DFT results

r2SCAN gives a (010)-oriented LaSc2Ga4 surface in Immm, no. 71 (film 8.3 angstroms in thickness) a surface formation energy of 1.4 J/m2.

PBEsol predicts that the V(Co)⁰ defect in Zr3Co2In3 in P31m, no. 157 (periodic cell with 24 atoms) has an average DOS within approximately ±0.4 eV of the Fermi level of 0.641 states/eV per atom.